DFT results

o-hafnium(IV) oxide (space group Pca2₁), Ta–Zr complex (Ta_Hf–Zr_Hf), charge -1, spin 1, about C1 symmetry, nucleus: Hf with 7 O at 2.05 to 2.22 Å, 3.46 Å from the atom with the most spin
functional: r2SCAN on HSE06 geometries
remark: hardly checked against measurements for such a metal; the electron may be partly the host's own; the isotropic part lacks core polarization
A_iso(¹⁷⁷Hf): 8.78 MHz
dipolar ¹⁷⁷Hf hyperfine coupling constant T (A∥ = a_iso + 2T): -0.29 MHz